{"compound": "Cu3NbTe3S", "space_group": "R3m, No. 160", "method": "r2SCAN+rVV10", "electron effective mass [mₑ]": 1.00}
{"compound": "ZnSc2GeO6", "space_group": "R3", "method": "DFT (r2SCAN)", "electron effective mass [mₑ]": 0.54}